Computed values

crystal	space group	case	method	remark	result
reaction Ti(N(CH3)2)2Cl2* + SiH3* → Ti(N(CH3)2)2Cl* + SiH3Cl* on Si-terminated C49-TiSi2(021) (axes a < c < b)	-	-	rev-vdW-DF2	this method puts whole depositions too far uphill	ΔEr (each adsorbed species calculated separately) 0.90 eV
Si(100)-2×1 slab with the dangling bond of every dimer atom saturated by one H	-	reaction Si-H* + InEt3 → Si-InEt2* + C2H6 (ligand exchange on a hydrogen-ended surface), in-plane supercell area of 1.18 nm²	transition-state theory on HSE06-D3(BJ)//r2SCAN+rVV10	not checked against measurements	log10 of the rate constant (s⁻¹) for reaction from the adsorbed state at 100 °C 0.0; log10 of the rate constant (s⁻¹) for reaction from the adsorbed state at 200 °C 2.6; log10 of the rate constant (s⁻¹) for reaction from the adsorbed state at 300 °C 4.3; log10 of the rate constant (s⁻¹) for reaction from the adsorbed state at 400 °C 5.5
hexagonal La2O3	-	migration of the zirconium interstitial, path: the lowest for long-range travel within one plane, charge +2	HSE06	a rival form or path lies close; not checked against measurements	volume of migration, defined as +∂Em/∂p 22.3 Å³
hydrolytic cleavage of the silicon–oxygen bond of the SiGe model compound SiH2(GeH3)-OH by H2O in an aqueous medium	-	associative mechanism, in pure water, 3 extra water molecules treated explicitly	PBE0-D3(BJ)/SMD//B3LYP-D4	this method missed its lab check; the change with temperature is unreliable	base-10 logarithm of the per-bond Eyring rate (s⁻¹) in neat water at 80 °C -1.4; base-10 logarithm of the per-bond Eyring rate (s⁻¹) in neat water at 160 °C -0.3
monoclinic HfO2	P2_1/c	Nb(Hf)-Sr(Hf) pair, charge 0, spin 1/2, about C1 symmetry, nucleus: Hf with 7 O at 1.97 to 2.41 Å, 2.09 Å from the atom with the most spin	DD-PBE0 on HSE06 geometries	this charge is never the stable one; the isotropic part lacks core polarization	isotropic component of the ¹⁷⁷Hf hyperfine tensor -23.3 MHz; axial part (A∥ − A_iso)/2 of the ¹⁷⁷Hf hyperfine tensor -0.98 MHz
gaseous BCl2(hmds)	-	name: (bis(trimethylsilyl)amino)dichloroborane	binary-encounter-Bethe (BEB) theory on Hartree-Fock orbitals with an ωB97M-V threshold	not checked against measurements	electron energy E_max at peak ionization cross section 73 eV
Ge(100)-(2×1)-H phase with all dimers doubly occupied as H–Ge–Ge–H	-	band of the rock of CH2 bonded to C and N (mixed with the rock of CH3 bonded to C; one mode per cell) at the reacting site after the step Ge-H* + Hf(NEtMe)4 → Ge-NEtMe* + HfH(NEtMe)3, in-plane cell area of 1.3 nm²	r2SCAN+rVV10	the product may have lower forms	ω_harm 802 cm-1; ω_harm (D in place of H) 594 cm-1
clean Co(0001)	-	ordered monolayer of the carboxylic acid C12H25NO2 (R-COOH → RCOO* + ½ H2, R = 11-aminoundecyl), areal density 5.44 nm⁻², 2-molecule supercell	r2SCAN+rVV10 on rev-vdW-DF2 geometries	this kind of calculation missed its lab check; such changes were mostly too negative	work-function modification Δϕ due to the coating -2.39 eV
zirconium impurity at the (11-22)[1-100] symmetric tilt boundary in hexagonal close-packed ruthenium	-	replacing the most tightly squeezed ruthenium atom, one solute atom for every 0.95 nm²	r2SCAN	this method missed its lab check	solute segregation energy, referenced to a substitutional site in bulk Ru (negative values favour segregation) -0.03 eV
HfI4 + CH3CH2OH → Hf(CH3CH2O)I3 + HI TS (protolysis, gas phase)	-	along the singlet reaction coordinate	ωB97X-D3(BJ)	-	magnitude of the imaginary vibrational frequency 556 cm-1; sum of Hirshfeld atomic charges Σq over the fragment from reactant 1 -0.01 e
am-Ga2O3	-	Ga atom (bonded to 5 O; 3.91 Å from the defect) (the lower in shift of 2 such) at an O vacancy holding one H (charge +1; as H on metal; the missing O was bonded to 3 Ga; nearest metals Ga at 1.7 Å, Ga at 1.9 Å, Ga at 2.8 Å, Ga at 2.9 Å and Ga at 3.2 Å)	r2SCAN	not checked against measurements; a learned potential made the glass; without the cell's charged background, about 0.2 eV higher per unit of positive charge; with the core hole its sign may differ	initial-state Ga 1s core-level binding energy shift relative to the Ga average in the defect-free film -0.08 eV; initial-state contribution to the Ga 1s binding energy shift, referenced to the same atom with no defect present 0.01 eV
attack of HF2⁻, accompanied by NH4⁺, that cleaves the Si–Ge bond of Si(GeH3)2(OH)-GeH3 (a molecular model of SiGe) in water	-	3 more waters included explicitly, 1 mol dm⁻³ etchant with its components already associated, proceeds associatively	B3LYP-D4/C-PCM	this method missed its lab check; ωB97M-V's barriers for Ge and SiGe are far above those from measured etch rates	rise in G at 25 °C evaluated between the same two points as the ωB97M-V barrier 68.5 kJ/mol
SiO2 (amorphous, surface OH: 4.1 nm⁻²)	-	band of the Si-O stretch of OH bonded to Si (the higher in wavenumber of 2 such; one mode per cell) at the reacting site before the step O-H* + O-HfCl3* → (O)2HfCl2* + HCl (earlier: HfCl4 binds at O-H and loses Cl as HCl), in-plane cell area of 1.5 nm²	PBEsol	not checked against measurements; one small patch, and a learned potential made the glass; rough, from few k-points	sum of the two in-plane components of the infrared intensity per cell 210 km/mol
beta-Si3N4	P6_3/m	Tc(Si) defect, charge +2, spin 1/2, about Cs symmetry, nucleus: N with 2 Si at 1.79 Å and 1 Tc at 1.85 Å, 1.85 Å from the atom with the most spin	HSE06	-	nitrogen-14 hyperfine interaction tensor eigenvalue closest to zero -4.53 MHz; principal component of A(¹⁴N) with the second-largest magnitude -4.65 MHz; principal ¹⁴N hyperfine coupling constant of largest magnitude 28.2 MHz; core spin-polarisation contribution to the ¹⁴N Fermi contact term -10.6 MHz
a-In–Ga–Zn–O with cation ratio In:Ga:Zn = 3:2:1	-	In atom (neighbours O at 2.14, 2.14, 2.15, 2.18 and 2.22 Å; nearest metal Ga at 3.03 Å; 2.02 Å from the defect) at an O vacancy (charge +2; the missing O was bonded to 3 In; nearest metals In at 2.0 Å, In at 2.3 Å, In at 2.4 Å, Ga at 3.1 Å and Ga at 3.4 Å)	HSE06 on r2SCAN geometries	such values missed their lab check, which had only other elements; a learned potential made the glass	nuclear quadrupole interaction constant C_Q(¹¹⁵In) 242 MHz; asymmetry parameter η of the electric field gradient tensor 0.51
wurtzite-structure GaN containing 8.33 at.% magnesium and 8.33 at.% titanium relative to total cations	-	-2% biaxially strained (0001) film, disorder represented by a single Ga40Mg4Ti4N48 SQS, concerted polarization flip through the flat-layered hexagonal structure	LDA	not checked against measurements	ferroelectric switching barrier 573.0 meV per formula unit; energy of the switched state relative to the initial state, with the dopant sites unchanged 3.2 meV per formula unit; spontaneous polarisation along c, taken as half the switched charge 142.1 μC/cm2